Relaxed structures from a DFT study of the reaction PCl3(g) → PCl2* + Cl* (dissociative adsorption) at the two atoms of one dimer (bare Si and bare Si) on otherwise H-covered Si(001)-2×1

They can include metastable forms, forms that only their symmetry keeps from distorting, and reference structures, such as a clean host or a free molecule. Many lattices were held, and may come from another functional. Learned potentials proposed many of the starting structures, and made any amorphous part.

A slab (3 Cl, 46 H, 1 P and 112 Si atoms), relaxed in r2SCAN+rVV10 with the first 64 atoms held:
162
Lattice="15.3748 0 0 0 15.3748 0 0 0 27.5" pbc="T T F"
H 1.922 0.789 6
H 5.766 0.789 6
H 9.609 0.789 6
H 13.453 0.789 6
H 1.922 3.055 6
H 5.766 3.055 6
H 9.609 3.055 6
H 13.453 3.055 6
H 1.922 4.633 6
H 5.766 4.633 6
H 9.609 4.633 6
H 13.453 4.633 6
H 1.922 6.899 6
H 5.766 6.899 6
H 9.609 6.899 6
H 13.453 6.899 6
H 1.922 8.476 6
H 5.766 8.476 6
H 9.609 8.476 6
H 13.453 8.476 6
H 1.922 10.742 6
H 5.766 10.742 6
H 9.609 10.742 6
H 13.453 10.742 6
H 1.922 12.32 6
H 5.766 12.32 6
H 9.609 12.32 6
H 13.453 12.32 6
H 1.922 14.586 6
H 5.766 14.586 6
H 9.609 14.586 6
H 13.453 14.586 6
Si 1.922 1.922 6.968
Si 5.766 1.922 6.968
Si 9.609 1.922 6.968
Si 13.453 1.922 6.968
Si 1.922 5.766 6.968
Si 5.766 5.766 6.968
Si 9.609 5.766 6.968
Si 13.453 5.766 6.968
Si 1.922 9.609 6.968
Si 5.766 9.609 6.968
Si 9.609 9.609 6.968
Si 13.453 9.609 6.968
Si 1.922 13.453 6.968
Si 5.766 13.453 6.968
Si 9.609 13.453 6.968
Si 13.453 13.453 6.968
Si 0 1.922 8.327
Si 3.844 1.922 8.327
Si 7.687 1.922 8.327
Si 11.531 1.922 8.327
Si 0 5.766 8.327
Si 3.844 5.766 8.327
Si 7.687 5.766 8.327
Si 11.531 5.766 8.327
Si 0 9.609 8.327
Si 3.844 9.609 8.327
Si 7.687 9.609 8.327
Si 11.531 9.609 8.327
Si 0 13.453 8.327
Si 3.844 13.453 8.327
Si 7.687 13.453 8.327
Si 11.531 13.453 8.327
Si 3.876 0 9.682
Si 7.656 0 9.681
Si 11.569 0 9.678
Si 15.344 0 9.682
Si 3.876 3.845 9.684
Si 7.652 3.844 9.681
Si 11.567 3.842 9.678
Si 15.34 3.845 9.684
Si 3.875 7.688 9.685
Si 7.66 7.687 9.686
Si 11.564 7.688 9.686
Si 15.339 7.687 9.683
Si 3.876 11.53 9.685
Si 7.65 11.531 9.681
Si 11.561 11.531 9.681
Si 15.339 11.531 9.682
Si 9.61 3.836 10.943
Si 9.602 11.532 10.949
Si 9.615 15.372 10.945
Si 1.923 0.001 10.955
Si 1.922 3.846 10.956
Si 1.92 7.687 10.957
Si 9.61 7.687 10.965
Si 1.92 11.532 10.953
Si 5.765 -0.001 11.121
Si 13.456 0.001 11.12
Si 5.766 3.847 11.127
Si 13.45 3.846 11.124
Si 5.769 7.687 11.124
Si 13.453 7.687 11.126
Si 5.767 11.527 11.13
Si 13.449 11.531 11.121
Si 1.923 1.923 12.269
Si 9.62 1.917 12.256
Si 1.921 5.766 12.274
Si 9.654 5.752 12.263
Si 1.916 9.611 12.268
Si 9.636 9.616 12.277
Si 1.923 13.453 12.269
Si 9.619 13.454 12.258
Si 5.764 1.921 12.522
Si 13.454 1.922 12.519
Si 5.762 5.774 12.534
Si 13.432 5.764 12.527
Si 5.762 9.6 12.537
Si 13.433 9.613 12.521
Si 5.766 13.452 12.524
Si 13.454 13.454 12.518
Si 7.805 1.911 13.739
Si 7.819 5.725 13.74
Si 0.092 9.616 13.748
Si 7.807 13.454 13.745
Si 0.109 1.923 13.76
Si 3.735 1.924 13.764
Si 11.426 1.929 13.758
Si 0.094 5.762 13.75
Si 3.729 5.772 13.781
Si 11.42 5.838 13.799
Si 11.42 9.549 13.786
Si 3.724 9.611 13.769
Si 7.804 9.637 13.778
Si 0.109 13.454 13.759
Si 3.734 13.454 13.763
Si 11.427 13.451 13.757
Si 8.739 7.676 14.721
Si 0.716 0.001 14.977
Si 3.123 0.001 14.98
Si 10.819 0.002 14.971
Si 0.711 3.848 14.978
Si 3.119 3.843 14.985
Si 8.434 3.813 14.967
Si 10.843 3.865 14.968
Si 0.675 7.69 14.961
Si 3.072 7.696 14.976
Si 0.709 11.53 14.976
Si 3.117 11.535 14.982
Si 10.852 11.513 14.967
Si 8.445 11.556 14.984
Si 8.412 15.372 14.969
Si 11.063 7.704 15.25
H 7.854 3.794 16.342
H 0.183 0 16.372
H 3.656 0.001 16.375
H 7.87 0 16.36
H 11.347 0.001 16.368
H 0.178 3.845 16.372
H 3.651 3.841 16.382
H 11.348 3.831 16.374
H 0.151 7.691 16.359
H 3.529 7.719 16.395
H 0.176 11.53 16.37
H 3.651 11.532 16.377
H 11.365 11.537 16.37
H 7.887 11.601 16.366
P 7.976 7.46 16.877
Cl 6.051 6.872 17.062
Cl 8.98 6.088 17.951
Cl 8.08 9.117 18.017

A slab (3 Cl, 46 H, 1 P and 112 Si atoms), relaxed in r2SCAN+rVV10 with the first 64 atoms held:
162
Lattice="15.3748 0 0 0 15.3748 0 0 0 27.5" pbc="T T F"
H 1.922 0.789 6
H 5.766 0.789 6
H 9.609 0.789 6
H 13.453 0.789 6
H 1.922 3.055 6
H 5.766 3.055 6
H 9.609 3.055 6
H 13.453 3.055 6
H 1.922 4.633 6
H 5.766 4.633 6
H 9.609 4.633 6
H 13.453 4.633 6
H 1.922 6.899 6
H 5.766 6.899 6
H 9.609 6.899 6
H 13.453 6.899 6
H 1.922 8.476 6
H 5.766 8.476 6
H 9.609 8.476 6
H 13.453 8.476 6
H 1.922 10.742 6
H 5.766 10.742 6
H 9.609 10.742 6
H 13.453 10.742 6
H 1.922 12.32 6
H 5.766 12.32 6
H 9.609 12.32 6
H 13.453 12.32 6
H 1.922 14.586 6
H 5.766 14.586 6
H 9.609 14.586 6
H 13.453 14.586 6
Si 1.922 1.922 6.968
Si 5.766 1.922 6.968
Si 9.609 1.922 6.968
Si 13.453 1.922 6.968
Si 1.922 5.766 6.968
Si 5.766 5.766 6.968
Si 9.609 5.766 6.968
Si 13.453 5.766 6.968
Si 1.922 9.609 6.968
Si 5.766 9.609 6.968
Si 9.609 9.609 6.968
Si 13.453 9.609 6.968
Si 1.922 13.453 6.968
Si 5.766 13.453 6.968
Si 9.609 13.453 6.968
Si 13.453 13.453 6.968
Si 0 1.922 8.327
Si 3.844 1.922 8.327
Si 7.687 1.922 8.327
Si 11.531 1.922 8.327
Si 0 5.766 8.327
Si 3.844 5.766 8.327
Si 7.687 5.766 8.327
Si 11.531 5.766 8.327
Si 0 9.609 8.327
Si 3.844 9.609 8.327
Si 7.687 9.609 8.327
Si 11.531 9.609 8.327
Si 0 13.453 8.327
Si 3.844 13.453 8.327
Si 7.687 13.453 8.327
Si 11.531 13.453 8.327
Si 3.876 -0.001 9.683
Si 7.654 0 9.684
Si 11.565 -0.001 9.681
Si 15.343 0 9.684
Si 3.877 3.845 9.685
Si 7.65 3.845 9.686
Si 11.558 3.845 9.682
Si 15.345 3.841 9.678
Si 3.876 7.687 9.686
Si 7.65 7.687 9.685
Si 11.561 7.685 9.683
Si 15.345 7.687 9.682
Si 3.878 11.531 9.684
Si 7.651 11.53 9.684
Si 11.568 11.534 9.675
Si 15.35 11.533 9.679
Si 9.614 11.54 10.943
Si 1.923 -0.001 10.956
Si 9.612 0 10.952
Si 1.922 3.842 10.955
Si 9.605 3.848 10.96
Si 1.923 7.687 10.96
Si 9.605 7.685 10.957
Si 1.926 11.528 10.958
Si 5.764 -0.002 11.124
Si 13.453 0 11.122
Si 5.764 3.848 11.134
Si 13.454 3.833 11.107
Si 5.764 7.686 11.133
Si 13.453 7.686 11.116
Si 5.764 11.526 11.131
Si 13.459 11.541 11.107
Si 1.923 1.921 12.27
Si 9.613 1.921 12.265
Si 1.918 5.762 12.27
Si 9.589 5.77 12.288
Si 1.929 9.608 12.276
Si 9.617 9.618 12.251
Si 1.923 13.451 12.27
Si 9.612 13.454 12.267
Si 5.762 1.92 12.526
Si 13.453 1.921 12.522
Si 13.458 5.75 12.498
Si 5.753 5.77 12.546
Si 5.757 9.603 12.539
Si 13.467 9.623 12.495
Si 5.764 13.451 12.528
Si 13.455 13.452 12.521
Si 7.8 1.916 13.75
Si 11.439 5.734 13.737
Si 0.096 5.753 13.749
Si 7.81 9.624 13.745
Si 11.446 9.638 13.725
Si 0.108 1.92 13.76
Si 3.731 1.921 13.767
Si 11.422 1.923 13.762
Si 3.716 5.766 13.78
Si 7.778 5.751 13.807
Si 0.102 9.617 13.75
Si 3.727 9.599 13.792
Si 3.732 13.449 13.768
Si 0.11 13.451 13.76
Si 7.8 13.451 13.76
Si 11.424 13.451 13.761
Si 8.476 7.705 14.934
Si 10.877 7.69 14.897
Si 8.407 -0.001 14.977
Si 10.814 -0.001 14.979
Si 0.708 3.841 14.981
Si 3.116 3.839 14.989
Si 8.405 3.817 15
Si 10.813 3.839 14.992
Si 0.664 7.684 14.959
Si 3.059 7.679 14.989
Si 0.711 11.53 14.981
Si 3.119 11.531 14.992
Si 8.414 11.534 14.984
Si 10.82 11.53 14.983
Si 0.714 15.373 14.979
Si 3.122 15.372 14.982
H 3.653 -0.001 16.377
H 7.87 0.003 16.369
H 11.348 -0.001 16.372
H 7.861 3.75 16.383
H 0.166 3.843 16.371
H 3.646 3.838 16.383
H 11.36 3.85 16.379
H 0.128 7.684 16.351
H 3.483 7.655 16.414
H 0.169 11.528 16.371
H 3.647 11.539 16.388
H 7.873 11.534 16.374
H 11.365 11.517 16.371
H 0.178 15.373 16.372
Cl 11.634 7.707 16.84
Cl 5.984 8.401 16.959
P 8.044 8.191 17.125
Cl 8.225 6.316 17.981

A slab (3 Cl, 46 H, 1 P and 112 Si atoms), relaxed in r2SCAN+rVV10 with the first 64 atoms held:
162
Lattice="15.3748 0 0 0 15.3748 0 0 0 27.5" pbc="T T F"
H 1.922 0.789 6
H 5.766 0.789 6
H 9.609 0.789 6
H 13.453 0.789 6
H 1.922 3.055 6
H 5.766 3.055 6
H 9.609 3.055 6
H 13.453 3.055 6
H 1.922 4.633 6
H 5.766 4.633 6
H 9.609 4.633 6
H 13.453 4.633 6
H 1.922 6.899 6
H 5.766 6.899 6
H 9.609 6.899 6
H 13.453 6.899 6
H 1.922 8.476 6
H 5.766 8.476 6
H 9.609 8.476 6
H 13.453 8.476 6
H 1.922 10.742 6
H 5.766 10.742 6
H 9.609 10.742 6
H 13.453 10.742 6
H 1.922 12.32 6
H 5.766 12.32 6
H 9.609 12.32 6
H 13.453 12.32 6
H 1.922 14.586 6
H 5.766 14.586 6
H 9.609 14.586 6
H 13.453 14.586 6
Si 1.922 1.922 6.968
Si 5.766 1.922 6.968
Si 9.609 1.922 6.968
Si 13.453 1.922 6.968
Si 1.922 5.766 6.968
Si 5.766 5.766 6.968
Si 9.609 5.766 6.968
Si 13.453 5.766 6.968
Si 1.922 9.609 6.968
Si 5.766 9.609 6.968
Si 9.609 9.609 6.968
Si 13.453 9.609 6.968
Si 1.922 13.453 6.968
Si 5.766 13.453 6.968
Si 9.609 13.453 6.968
Si 13.453 13.453 6.968
Si 0 1.922 8.327
Si 3.844 1.922 8.327
Si 7.687 1.922 8.327
Si 11.531 1.922 8.327
Si 0 5.766 8.327
Si 3.844 5.766 8.327
Si 7.687 5.766 8.327
Si 11.531 5.766 8.327
Si 0 9.609 8.327
Si 3.844 9.609 8.327
Si 7.687 9.609 8.327
Si 11.531 9.609 8.327
Si 0 13.453 8.327
Si 3.844 13.453 8.327
Si 7.687 13.453 8.327
Si 11.531 13.453 8.327
Si 3.876 0 9.681
Si 7.656 0 9.681
Si 11.57 0 9.677
Si 15.344 0 9.681
Si 3.876 3.845 9.685
Si 7.651 3.844 9.681
Si 11.565 3.843 9.679
Si 15.34 3.844 9.683
Si 3.876 7.687 9.685
Si 7.66 7.687 9.686
Si 11.564 7.688 9.686
Si 15.34 7.687 9.684
Si 3.876 11.529 9.685
Si 7.651 11.531 9.681
Si 11.563 11.531 9.681
Si 15.34 11.531 9.682
Si 9.608 3.838 10.945
Si 9.604 11.533 10.948
Si 9.616 15.373 10.944
Si 1.923 0 10.955
Si 1.921 3.845 10.956
Si 1.921 7.687 10.957
Si 9.61 7.687 10.967
Si 1.92 11.531 10.955
Si 5.765 -0.001 11.12
Si 13.456 0 11.12
Si 5.766 3.847 11.128
Si 13.45 3.846 11.122
Si 5.769 7.687 11.125
Si 13.454 7.687 11.126
Si 5.766 11.528 11.129
Si 13.45 11.53 11.121
Si 1.923 1.923 12.269
Si 9.62 1.917 12.254
Si 1.92 5.766 12.273
Si 9.646 5.752 12.269
Si 1.919 9.61 12.27
Si 9.639 9.617 12.275
Si 1.923 13.453 12.269
Si 9.62 13.454 12.257
Si 5.764 1.921 12.521
Si 13.454 1.922 12.518
Si 5.762 5.774 12.535
Si 13.434 5.762 12.526
Si 5.763 9.6 12.537
Si 13.435 9.613 12.523
Si 5.765 13.453 12.523
Si 13.454 13.454 12.518
Si 7.805 1.911 13.737
Si 7.806 13.457 13.742
Si 0.109 1.922 13.759
Si 3.734 1.923 13.764
Si 11.425 1.927 13.757
Si 7.812 5.726 13.757
Si 0.096 5.761 13.752
Si 3.729 5.768 13.777
Si 11.42 5.83 13.793
Si 11.422 9.548 13.787
Si 0.095 9.614 13.75
Si 3.727 9.609 13.773
Si 7.807 9.641 13.773
Si 11.426 13.449 13.758
Si 0.109 13.453 13.759
Si 3.734 13.453 13.764
Si 8.736 7.681 14.722
Si 0.715 0 14.977
Si 3.123 0.001 14.98
Si 8.412 -0.001 14.967
Si 10.818 0.001 14.97
Si 0.711 3.846 14.978
Si 3.119 3.842 14.985
Si 8.434 3.809 14.971
Si 10.843 3.861 14.968
Si 0.682 7.688 14.964
Si 3.08 7.69 14.977
Si 0.71 11.53 14.977
Si 3.118 11.534 14.983
Si 10.848 11.512 14.968
Si 8.44 11.56 14.981
Si 11.064 7.694 15.238
H 7.855 3.774 16.345
H 0.182 0 16.372
H 3.656 0.001 16.375
H 7.869 0.002 16.359
H 11.346 0.002 16.367
H 0.177 3.843 16.372
H 3.651 3.841 16.381
H 11.352 3.83 16.373
H 0.157 7.689 16.361
H 3.543 7.698 16.395
H 0.177 11.531 16.371
H 3.65 11.534 16.379
H 11.36 11.537 16.372
H 7.873 11.601 16.359
P 8.093 7.591 16.919
Cl 6.11 7.389 17.276
Cl 8.905 6.062 17.941
Cl 8.605 9.207 18.001

A slab (3 Cl, 46 H, 1 P and 112 Si atoms), relaxed in r2SCAN+rVV10 with the first 64 atoms held:
162
Lattice="15.3748 0 0 0 15.3748 0 0 0 27.5" pbc="T T F"
H 1.922 0.789 6
H 5.766 0.789 6
H 9.609 0.789 6
H 13.453 0.789 6
H 1.922 3.055 6
H 5.766 3.055 6
H 9.609 3.055 6
H 13.453 3.055 6
H 1.922 4.633 6
H 5.766 4.633 6
H 9.609 4.633 6
H 13.453 4.633 6
H 1.922 6.899 6
H 5.766 6.899 6
H 9.609 6.899 6
H 13.453 6.899 6
H 1.922 8.476 6
H 5.766 8.476 6
H 9.609 8.476 6
H 13.453 8.476 6
H 1.922 10.742 6
H 5.766 10.742 6
H 9.609 10.742 6
H 13.453 10.742 6
H 1.922 12.32 6
H 5.766 12.32 6
H 9.609 12.32 6
H 13.453 12.32 6
H 1.922 14.586 6
H 5.766 14.586 6
H 9.609 14.586 6
H 13.453 14.586 6
Si 1.922 1.922 6.968
Si 5.766 1.922 6.968
Si 9.609 1.922 6.968
Si 13.453 1.922 6.968
Si 1.922 5.766 6.968
Si 5.766 5.766 6.968
Si 9.609 5.766 6.968
Si 13.453 5.766 6.968
Si 1.922 9.609 6.968
Si 5.766 9.609 6.968
Si 9.609 9.609 6.968
Si 13.453 9.609 6.968
Si 1.922 13.453 6.968
Si 5.766 13.453 6.968
Si 9.609 13.453 6.968
Si 13.453 13.453 6.968
Si 0 1.922 8.327
Si 3.844 1.922 8.327
Si 7.687 1.922 8.327
Si 11.531 1.922 8.327
Si 0 5.766 8.327
Si 3.844 5.766 8.327
Si 7.687 5.766 8.327
Si 11.531 5.766 8.327
Si 0 9.609 8.327
Si 3.844 9.609 8.327
Si 7.687 9.609 8.327
Si 11.531 9.609 8.327
Si 0 13.453 8.327
Si 3.844 13.453 8.327
Si 7.687 13.453 8.327
Si 11.531 13.453 8.327
Si 3.874 0 9.682
Si 7.653 0 9.683
Si 11.562 0 9.684
Si 15.34 0 9.685
Si 3.88 3.844 9.684
Si 7.653 3.844 9.681
Si 11.569 3.841 9.676
Si 15.346 3.843 9.681
Si 3.877 7.687 9.684
Si 7.651 7.687 9.686
Si 11.555 7.687 9.687
Si 15.343 7.688 9.685
Si 3.879 11.53 9.684
Si 7.653 11.531 9.681
Si 11.571 11.534 9.675
Si 15.347 11.532 9.682
Si 9.616 3.835 10.94
Si 9.617 11.544 10.936
Si 1.921 0 10.956
Si 9.607 0.001 10.956
Si 1.924 3.844 10.955
Si 1.923 7.688 10.958
Si 9.603 7.687 10.968
Si 1.925 11.53 10.956
Si 5.762 0 11.121
Si 13.449 0 11.126
Si 5.767 3.847 11.13
Si 13.455 3.838 11.117
Si 5.763 7.687 11.131
Si 13.448 7.688 11.121
Si 5.767 11.528 11.128
Si 13.456 11.537 11.118
Si 1.921 1.923 12.27
Si 9.606 1.924 12.266
Si 1.923 5.764 12.269
Si 9.578 5.751 12.272
Si 1.927 9.61 12.273
Si 9.588 9.628 12.261
Si 1.921 13.452 12.27
Si 9.606 13.452 12.266
Si 5.761 1.921 12.523
Si 13.451 1.923 12.528
Si 5.768 5.767 12.537
Si 13.464 5.761 12.514
Si 5.768 9.608 12.535
Si 13.466 9.614 12.515
Si 5.761 13.454 12.522
Si 13.45 13.451 12.528
Si 0.109 1.922 13.763
Si 3.732 1.923 13.765
Si 7.792 1.924 13.757
Si 11.414 1.92 13.762
Si 11.438 5.705 13.756
Si 0.112 5.762 13.763
Si 3.732 5.765 13.767
Si 7.792 5.795 13.794
Si 0.114 9.613 13.764
Si 3.735 9.609 13.773
Si 7.801 9.585 13.774
Si 11.438 9.668 13.753
Si 0.109 13.452 13.763
Si 3.731 13.451 13.764
Si 7.791 13.452 13.756
Si 11.414 13.452 13.764
Si 10.501 7.686 14.52
Si 0.716 0 14.98
Si 3.123 -0.001 14.981
Si 8.396 0 14.974
Si 10.803 -0.001 14.98
Si 0.717 3.842 14.984
Si 3.125 3.844 14.986
Si 8.371 3.846 14.989
Si 10.776 3.821 14.999
Si 0.71 7.687 14.979
Si 3.115 7.684 14.981
Si 0.719 11.533 14.986
Si 3.127 11.532 14.99
Si 8.368 11.528 14.984
Si 10.773 11.55 15
Si 8.281 7.698 15.113
H 0.18 0 16.373
H 3.655 -0.001 16.375
H 7.861 -0.001 16.367
H 11.338 0 16.373
H 0.178 3.844 16.375
H 3.658 3.844 16.38
H 7.855 3.814 16.388
H 11.331 3.845 16.383
H 0.174 7.686 16.371
H 3.622 7.674 16.381
H 0.178 11.531 16.376
H 3.662 11.539 16.382
H 11.327 11.527 16.385
H 7.84 11.551 16.379
P 6.414 8.463 17.335
Cl 6.165 6.461 17.771
Cl 8.04 8.944 18.503
Cl 4.919 9.252 18.595
